crystal & symmetry & system & theory & remark & result \\
\hline
triclinic C6H4AgN5 & #2 & conduction-band electrons & r²SCAN + SOC & The electrons are so heavy that they may hop rather than move in bands, which the calculation assumes & thermopower at 900 K for a doping level of 1e+18 cm⁻³ -772 uV/K; thermopower at 900 K for a doping level of 1e+19 cm⁻³ -574 uV/K; thermopower at 900 K for a doping level of 1e+20 cm⁻³ -375 uV/K; thermopower at 900 K for a doping level of 1e+21 cm⁻³ -172 uV/K \\
rhombohedral silver tantalate (AgTaO3) & #161 & positive charge carriers (holes) & r²SCAN + SOC & - & thermopower at 900 K for a doping level of 1e+18 cm⁻³ 886 uV/K; thermopower at 900 K for a doping level of 1e+19 cm⁻³ 688 uV/K; thermopower at 900 K for a doping level of 1e+20 cm⁻³ 489 uV/K; thermopower at 900 K for a doping level of 1e+21 cm⁻³ 292 uV/K \\
trigonal ordered Mg0.5Hg0.5S & #156 & positive charge carriers (holes) & HSE06 + SOC & - & thermopower at 900 K for a doping level of 1e+18 cm⁻³ 718 uV/K; thermopower at 900 K for a doping level of 1e+19 cm⁻³ 520 uV/K; thermopower at 900 K for a doping level of 1e+20 cm⁻³ 322 uV/K; thermopower at 900 K for a doping level of 1e+21 cm⁻³ 134 uV/K \\
monoclinic indium(III) telluride (In2Te3) & #9 & conduction-band electrons & HSE06 + SOC & - & thermopower at 900 K for a doping level of 1e+18 cm⁻³ -491 uV/K; thermopower at 900 K for a doping level of 1e+19 cm⁻³ -312 uV/K; thermopower at 900 K for a doping level of 1e+20 cm⁻³ -204 uV/K; thermopower at 900 K for a doping level of 1e+21 cm⁻³ -119 uV/K \\
trigonal BaTiTeO6 & #149 & positive charge carriers (holes) & HSE06 + SOC & - & thermopower at 900 K for a doping level of 1e+18 cm⁻³ 831 uV/K; thermopower at 900 K for a doping level of 1e+19 cm⁻³ 632 uV/K; thermopower at 900 K for a doping level of 1e+20 cm⁻³ 434 uV/K; thermopower at 900 K for a doping level of 1e+21 cm⁻³ 238 uV/K \\
orthorhombic Sm(OH)2Cl & #62 & positive charge carriers (holes) & r²SCAN + SOC & - & thermopower at 900 K for a doping level of 1e+18 cm⁻³ 762 uV/K; thermopower at 900 K for a doping level of 1e+19 cm⁻³ 564 uV/K; thermopower at 900 K for a doping level of 1e+20 cm⁻³ 367 uV/K; thermopower at 900 K for a doping level of 1e+21 cm⁻³ 183 uV/K \\
ScNbPt2Sn2 & Pmn21 & electrons & HSE06 + SOC & - & thermopower at 900 K for a doping level of 1e+18 cm⁻³ -298 uV/K; thermopower at 900 K for a doping level of 1e+19 cm⁻³ -504 uV/K; thermopower at 900 K for a doping level of 1e+20 cm⁻³ -322 uV/K; thermopower at 900 K for a doping level of 1e+21 cm⁻³ -154 uV/K \\
tetragonal CuIn2PS2 & #119 & conduction-band electrons & r²SCAN + SOC & The undoped crystal's own electrons and holes change the coefficient by 10 μV/K or more up to 10¹⁸ per cm³ at 600 K and up to 10¹⁹ at 900 K, and the second set's often at heavier doping and lower temperature too. Those values hang on the gap, and on giving electrons and holes the same relaxation time. r2SCAN usually makes a gap too narrow. HSE06 gives these bands a gap of 0.97 eV & thermopower at 900 K for a doping level of 1e+18 cm⁻³ -117 uV/K; thermopower at 900 K for a doping level of 1e+19 cm⁻³ -129 uV/K; thermopower at 900 K for a doping level of 1e+20 cm⁻³ -74 uV/K \\